We ran PBEsol on Sc2Ru3Ni [R-3m] and found that its density of states within about 0.2 eV of the Fermi energy is 0.689 states/eV per atom, its G_H is 70.04 GPa, its Hill Young's modulus E_H is 187.8 GPa, its elastic stiffness c11 is 313.2 GPa, its elastic stiffness c12 is 194.2 GPa and its elastic stiffness c13 is 113.2 GPa.
When Hf2SnS2Se4 [P3m1] ((0001) biaxial strain, ε = +1.5%) is calculated with optB88-vdW, the E_strained − E_unstrained is 4.856 meV/atom and the average of the two in-plane principal stresses (tension taken as positive) is 2.037 GPa.
We ran r2SCAN-L on Ca2ZnSi [Amm2] and found that its volume per atom is 24.9 Å3/atom.
When Sr3Sc2O5S [P4/mmm] ((001) biaxial strain, ε = +2.25%) is calculated with r2SCAN+D3(BJ), the lowest ω_opt(Γ) (< 0 if imaginary) is -34.71 cm^-1, the mean electronic dielectric constant ε_∞ is 4.219, the n_avg (long-wavelength limit, mean over directions) is 2.054 and the refractive index difference n_e − n_o is -0.010.